Computed values

At the r²SCAN+rVV10 level, monoclinic ZnAl2SnO6 (space group Pc) shows a net magnetization of 0.00 μB/atom.
According to SCAN, orthorhombic Hf3AlN (space group Cmcm) has a mean atomic volume of 16.4 A^3/atom.